Computed values

ε-InSe [P6̄m2] was studied in r2SCAN+D3(BJ), where its reciprocal of the direction-averaged inverse hole effective mass equals 0.221 mₑ. As measured, InSe (γ, R3m) has a hole mass of 0.73 m_e (in the basal plane, photoluminescence).

Within GGA-PBEsol, a neutral P-on-Hg antisite in SrCaHgP2 [Cmc21] (30-atom cell, from the pure elements) is found to have an E_f of 1.54 eV.

Within DD-r2SCANH, wolframite-type InTaO₄ is found to have a computed largest energy gap near the Fermi level of 6.225 eV and a computed energy separation between the highest filled and lowest empty states of 6.225 eV.

Within HSE, a neutral gallium antisite on the antimony site in RbGaSbH [P3m1] (36-atom cell) is found to have a computed largest energy gap near the Fermi level of 0.976 eV and a computed energy separation between the highest filled and lowest empty states of 0.976 eV.

Pb₈Sn₄S₉BrSe₂ [P1] (middle pair) was studied in HSE (remark: doubtful: it includes the strain energy of another functional's geometry), where its E_int of the pair (< 0 for attraction) equals 0.210 eV.

The (100) surface of NaAgN₂O₄ [Fdd2] (3.8 Å film) was studied in HSE, where its computed smallest direct gap equals 4.018 eV.

Br4I3Cl [Imm2] was studied in HSE06+D3(BJ), where its computed band gap equals 2.06 eV.

Au4SiGeO6 [P1] was studied in TM (remark: doubtful: it includes the strain energy of another functional's geometry), where its E_f equals -0.87 eV per atom.

Within GGA-PBEsol, Sc₃RhCo₂Ge₃ [Amm2] is found to have a mean atomic volume of 15.2 Å³ per atom.

Within HSE, a niobium-on-hafnium substitution in HfCrPt₆ [P4/mmm] (1 in 4) is found to have a DOS near EF (about ±0.4 eV) of 0.488 states/eV per atom, a spin polarization near the Fermi level of 16.58 %, a total spin moment per cell of 13.43 μ_B and a maximum spin magnetic moment on a single atom of 3.554 μ_B.

The (010) surface of SrSnS₂ [P2₁/m] (4.1 Å film) was studied in GW (G₀W₀@r2SCAN), where its computed smallest direct gap equals 3.952 eV.

The (110) surface of Hf₄CoAg [P4/mmm] (4.5 Å film) was studied in HSE (remark: doubtful: it includes the strain energy of another functional's geometry), where its γ_surf equals 1.98 J/m^2.

Within r²SCAN, a freestanding sheet of ScSiSe₃ [R3̄] (1 layer) is found to have an E_vac − E_CBM of 4.86 eV.

Within PET-OMat-S (machine-learned potential), Cr₄AgZnTe₅Se₃ [Cm] is found to have a bulk modulus of 56 GPa.

A thin (001)-oriented layer of TaMoB (about 8 Å thick (on the ordered crystal's own axes), with Re for the outermost Mo) was studied in HSE, where its computed band gap equals 0.00 eV.

Within HSE, the (110) surface of Pt [I4/mmm] (11.9 Å film) is found to have a computed band gap of 0.00 eV. Measurements on bulk Pt (Fm-3m) find a band gap of 0 eV (a metal, no gap).

TaWS₃Se [Pm] was studied in r²SCAN, where its DOS near EF (about ±0.2 eV) equals 0.352 states/eV per atom.

PdAl₂ [Fm3̄m] was studied in r2SCAN+rVV10+SOC (remark: doubtful), where its DOS near EF (about ±0.4 eV) equals 0.330 states/eV per atom.

A gallium-on-zinc substitution (site 4 of 5) in MgHg₂Zn₅S₈ [P3m1] (1 in 15) was studied in HSE, where its computed energy separation between the highest filled and lowest empty states equals 0.000 eV.

Within r²SCAN, a neutral phosphorus antisite on the arsenic site (site 1 of 2) in Sc₆As₃PS₂ [C2/m] (36-atom cell, from the pure elements) is found to have an E_f of -0.25 eV.

The (001) surface of YInO3 [Pnma] (10.9 Å film) was studied in HSE, where its avg. NN distance rNN equals 2.147 angstrom, its extent of the slab's atomic coordinates along the surface normal equals 9.799 angstrom and its min. internuclear distance equals 2.105 angstrom.

A neutral Ga vacancy in Sc4RhZnGa2 [R-3m] (32-atom cell, from the pure elements) was studied in DFT-LDA (remark: doubtful: it includes the strain energy of another functional's geometry), where its E_f equals 2.30 eV.

Within r²SCAN, Al substituting for Zn in Ti4AuZnC2 [P-6m2] (1 in 4) is found to have a lattice parameter a of 3.054 angstrom, a length of lattice vector c of 13.66 angstrom, a mean distance between the dopant and its 12 nearest neighbours of 2.967 angstrom and a per-atom volume change ΔV/V0 of 0.290 %.

CoCuAl₅ [R3m] was studied in GGA-PBEsol, where its DOS near EF (about ±0.2 eV) equals 0.430 states/eV per atom, its spin polarization near the Fermi level equals -12.20 % and its maximum spin magnetic moment on a single atom equals 0.593 μ_B.

A neutral indium antisite on the cobalt site in LaCoIn₅ [P4/mmm] (28-atom cell) was studied in r²SCAN, where its DOS near EF (about ±0.4 eV) equals 0.449 states/eV per atom.

A neutral strontium antisite on the calcium site in Sr₂CaAu₂ [P4/mbm] (40-atom cell) was studied in r²SCAN, where its mean outward NN displacement Δr around the defect equals 0.067 angstrom and its largest host-atom relaxation distance equals 0.067 angstrom.

A neutral niobium antisite on the tellurium site in Rb₃NbSe₃Te [R3m] (32-atom cell, from the pure elements) was studied in HSE, where its E_f equals 7.16 eV.

The (112̄0) surface of LaRhP [P6₃/mmc] (4.1 Å film) was studied in GGA-PBEsol, where its computed band gap equals 0.00 eV. Experiment gives bulk LaRhP (phase not stated) a band gap of 0 eV (a metal, no gap).

A chlorine-on-sulfur substitution in NiAs-type NbS [P6₃/mmc] (1 in 18) was studied in r²SCAN, where its lattice parameter a equals 3.308 angstrom, its length of lattice vector c equals 6.647 angstrom, its mean distance between the dopant and its 6 nearest neighbours equals 2.727 angstrom and its per-atom volume change ΔV/V0 equals 0.939 %.

Within GGA-PBEsol, the (101) surface of MgTaN₂ [I4₁/amd] (7.7 Å film) is found to have a DOS near EF (about ±0.2 eV) of 0.164 states/eV per atom.

The (100) surface of InBi₃Te₄ [I4/mmm] (6.4 Å film) was studied in r2SCAN+D4, where its E_vac − EF equals 3.88 eV.

Within TASK, a tin-on-antimony substitution (site 1 of 4) in Al₈PAs₃Sb₄ [R3m] (25% Sn) (remark: doubtful) is found to have a total spin moment per cell of 0.356 μ_B and a maximum spin magnetic moment on a single atom of 0.142 μ_B.